According to r2SCAN+rVV10, Ti2ON2 (P1, #1) has a magnetization M of 0.00 Bohr magnetons per atom. According to r2SCAN+rVV10, TiOF2·2H2O (P2_1, #4) has a magnetization M of 0.00 Bohr magnetons per atom. According to r²SCAN, BeZn5P4 (Pmmn, #59) has a magnetization M of 0.00 Bohr magnetons per atom. At the r2SCAN+U level, Na4Ni5Nb2O12 (P2) shows a magnetization M of 0.00 Bohr magnetons per atom. According to HSEsol, CaHgO2 (R-3m, #166) has a magnetization M of 0.00 Bohr magnetons per atom. According to r²SCAN, PdGe (Cmcm) has a magnetization M of 0.00 Bohr magnetons per atom. At the r²SCAN level, Pb2Sc12N8S3 (P-6m2) shows a magnetization M of 0.00 Bohr magnetons per atom. According to r²SCAN, Ba2Sr3Ni2Sc4Si2O10 (I4/mmm) has a magnetization M of 0.00 Bohr magnetons per atom.